Crystal; Symmetry; Case; Functional; Result; observed
Li₅PS; P4/mmm, no. 123; -; vdW-DF3-opt2; calculated direct gap Eg,dir 2.082 eV; -
PdTi₅; P4/mmm, no. 123; -0.8% uniaxial strain along [001]; LAK; DOS near EF (about ±0.2 eV) 1.086 states/eV per atom; -
CaMg2Co; Cmcm; on the lattice of CaMg2Ir; vdW-DF2; DOS near EF (about ±0.2 eV) 0.751 states/eV per atom; -
Cs₂UCl₆ (dicesium uranium hexachloride); P3̄m1, no. 164; -; GGA-PBEsol; enthalpy of formation -1.95 eV atom⁻¹; formation enthalpy = -2.297 eV/atom (298 K, solution calorimetry)
Cr₈TaZr₃; R3m, no. 160; -; SevenNet-0 (machine-learned potential); enthalpy of formation -0.13 eV atom⁻¹; -
BeHg3S4; P-43m; -; HSE; calculated Eg 1.35 eV; -
Ag₂CaS₂; P3̄m1, no. 164; -; DFT-LDA; effective mass of electrons 0.13 mₑ; -
RuLiO₃; R3̄m, no. 166; -; MACE-MPA-0 (machine-learned potential); enthalpy of formation -1.20 eV atom⁻¹; -